Computed values

beta-SeO2 in Pmc21, +1.6% biaxial strain in the (001) plane by HSE06+D3(BJ) → wavenumber of the lowest-lying optical phonon at the Brillouin zone centre (negative if imaginary) 36.76 cm-1
PdCuSc2 in Fm-3m by vdW-DF2 → wavenumber of the lowest-lying optical phonon at the Brillouin zone centre (negative if imaginary) 77.11 cm-1
ordered Ga₀.₄Al₀.₆As in Cm, under uniaxial strain of -0.8% in the [100] direction by DFT-HSE06 → wavenumber of the lowest-lying optical phonon at the Brillouin zone centre (negative if imaginary) 75.76 cm-1
NiCu2 in P-3m1, +2.25% uniaxial strain along [11-20] by DFT-HSE06 → wavenumber of the lowest-lying optical phonon at the Brillouin zone centre (negative if imaginary) 96.10 cm-1
MgHfZn in P4/nmm by HISS → wavenumber of the lowest-lying optical phonon at the Brillouin zone centre (negative if imaginary) 92.12 cm-1
Ba2HfFeO6 in Fm-3m by DFT-PBEsol (remark: doubtful) → wavenumber of the lowest-lying optical phonon at the Brillouin zone centre (negative if imaginary) 130.7 cm-1
MgGaPd₂ in Fm-3m by SevenNet-0 (machine-learned potential) → wavenumber of the lowest-lying optical phonon at the Brillouin zone centre (negative if imaginary) 71.28 cm-1
Zr₂PbGeS₆Se₂ in Cm, at a pressure of 6 GPa by rVV10 → wavenumber of the lowest-lying optical phonon at the Brillouin zone centre (negative if imaginary) 45.28 cm-1
TaMo₈ in I4/mmm, at a pressure of 4.5 GPa by DFT-r2SCAN → wavenumber of the lowest-lying optical phonon at the Brillouin zone centre (negative if imaginary) 130.0 cm-1
CoB in Cmcm, +1.12% shear strain between [010] and [100] by DFT-r2SCAN → wavenumber of the lowest-lying optical phonon at the Brillouin zone centre (negative if imaginary) 193.1 cm-1
Li₃CuCl₄ in R3m by vdW-DF2 → wavenumber of the lowest-lying optical phonon at the Brillouin zone centre (negative if imaginary) 37.34 cm-1
SrMgAg in P4/nmm by PET-OMAD-S (machine-learned potential) → wavenumber of the lowest-lying optical phonon at the Brillouin zone centre (negative if imaginary) 70.68 cm-1
ZnHfN₂ in R-3m by PET-OMat-S (machine-learned potential) → wavenumber of the lowest-lying optical phonon at the Brillouin zone centre (negative if imaginary) 98.35 cm-1
CuInSnSe₄ in I-4 by PET-OMat-S (machine-learned potential) → wavenumber of the lowest-lying optical phonon at the Brillouin zone centre (negative if imaginary) 57.69 cm-1, orientation-averaged phonon thermal conductivity at 300 K 3.412 W/(m·K), κL (⊥ c, 300 K) 2.854 W/(m·K), lattice contribution to the c-axis thermal conductivity at 300 K 4.528 W/(m·K), Tr(κL)/3 at 300 K with zero isotopic mass variance 3.459 W/(m·K)
LuTeCl in P4/nmm by PBEsol+U → wavenumber of the lowest-lying optical phonon at the Brillouin zone centre (negative if imaginary) 63.65 cm-1
Ca₂Rh₃Co₂B₄ in Fmmm by DFT-PBEsol → wavenumber of the lowest-lying optical phonon at the Brillouin zone centre (negative if imaginary) 97.55 cm-1, electron-phonon coupling strength λ 0.452, electron mean free path λ (300 K) 6.021 nm